Q: What does LAK on r²SCAN geometries give for an In atom (neighbours O at 2.13, 2.14, 2.21, 2.23 and 2.30 Å; nearest metal Zn at 2.90 Å; 2.03 Å from the defect) with the most spin in its sphere at an O vacancy (charge +1; the missing O was bonded to 2 In, 1 Ga and 1 Zn; nearest metals Zn at 1.8 Å, In at 2.0 Å, Ga at 2.1 Å, In at 3.1 Å and Ga at 3.6 Å) in a-InGaZnO4 (cooling rate 3 K/ps) (remark: a learned potential made the glass; it may ionize in a larger cell; this form is never the stable one in HSE06)?
A: The spin-up minus spin-down s-electron count in the atomic PAW sphere is 0.086 electrons, the on-site p spin magnetisation within the PAW radius is 0.072 electrons and the l = 2 spin population in the atom's PAW augmentation sphere is 0.007 electrons.